Calculated properties

Crystal & Symmetry & Method & Calculated band gap [eV] \\
\hline
LiSc₂Ir & No. 123 & GGA-PBEsol & 0.00 \\
RbSb₄O₆Cl & No. 191 & HSE & 3.84 \\
BaHSBr & No. 186 & HSE & 4.78 \\
β-K₂SO₄ & - & HSE & 7.37 \\
La₃ThPt₃ & No. 167 & r²SCAN & 0.00 \\
RbS3 & C2 & DD-r2SCANH with spin-orbit coupling & 3.32 \\
NaAuTe & No. 62 & HSE06 with spin-orbit coupling & 1.74 \\
IrSbS & Pmn21 & HSE & 1.26 \\
Ba₂PtGe₃ & No. 44 & r²SCAN & 0.00 \\
Bi₂O₂S & No. 58 & an optimally tuned hybrid with spin-orbit coupling & 1.26 \\
Li₂SiF₆ & No. 162 & HSE & 11.21 \\
Cs₂Tl₂V₂O₇ & No. 156 & HSE & 4.40 \\
Bi₂Sn₂Te₅ & No. 164 & HSE & 0.70 \\
Sc2Zr2MoTc7 & Pmmm & r²SCAN & 0.00 \\
CsTlCl₂ & No. 225 & HSE & 4.88 \\
Mg₂ZnAs₂ & No. 156 & HSE & 1.08 \\